crystal & symmetry & system & functional & result & expt. \\
\hline
VMo8 & I4/mmm & +0.8% (001) biaxial strain & PET-OMat-S (machine-learned potential) & strain energy Es 2.886 meV per atom; half-trace of the in-plane stress tensor (compression negative) 3.684 GPa & - \\
InCdBi & Pnma & - & MACE-MPA-0 (machine-learned potential) & lowest Γ-point phonon frequency excluding acoustic modes (imaginary reported as negative) 12.07 cm-1 & - \\
bismuth niobate (BiNbO4) & C2/c & +1.5% (010) biaxial strain & HSE06 & length of lattice vector a 7.247 Å; b 11.09 Å; c-axis length 5.159 Å; mass per unit volume 7.617 g cm⁻³; average nearest-neighbor distance ⟨dNN⟩ 1.973 Å; smallest first-neighbour distance of oxygen 1.869 Å & unstrained BiNbO4 (phase not stated): density = 7.297 g/cm³ (from XRD lattice parameters) \\
BaCu2GeS4 & I-42m & - & PBEsol & strong-absorption onset (α = 10 μm⁻¹) 1.850 eV; reflectance at 589 nm 32.38 %; refractive index at 589 nm 3.385; imaginary part of the refractive index at 193 nm 1.898 & - \\
TaWCo6 & Pmm2 & +1% biaxial strain in the (001) plane & HSE06 & near-Fermi-level density of states (DOS, window half-width ≈ 0.2 eV) 0.424 states/eV per atom; spin polarization ratio near the Fermi energy -4.43 %; maximum site-projected spin moment 1.666 μ_B & - \\
Ca5Au4Mg & P4/mmm & - & rSCAN & near-Fermi-level density of states (DOS, window half-width ≈ 0.2 eV) 0.658 states/eV per atom & - \\
ZnInPTe & R3m & using the ZnInPSe cell parameters & HSE06 & computed band gap Eg 1.75 eV & - \\
Pd5Cd & C2/m & - & rMS-RPBEl & near-Fermi-level density of states (DOS, window half-width ≈ 0.2 eV) 1.344 states/eV per atom & - \\
half-Heusler ThRhSb & - & - & MACE-MPA-0 (machine-learned potential) & cell volume per atom 24.9 Å³ per atom & - \\
D022 ZrAl3 & I4/mmm & - & PBEsol & cell volume per atom 17.3 Å³ per atom & - \\
Y4SiPTeSe & Imma & C2/m order with 50% unlike pairs & HSE06 & computed band gap Eg 0.00 eV & - \\
Cd3BeSeTe3 & P3m1 & - & PBEsol & ΔHf -0.35 eV atom⁻¹ & - \\